HSE06 ΔSCF on r2SCAN+rVV10 geometries predicts that an F atom (bonded to Ge of the surface; one of 2 alike) of reacted F2 (split into 2 × F (on Ge)) on bare Ge(100) p(2×2) surface with tilted dimers (adsorption density 0.78 nm⁻²) (remark: not checked against measurements; other products may be lower) has a F 1s core-electron binding energy shift (ΔCEBE) relative to F bound to F in an isolated F₂ molecule of -8.12 eV.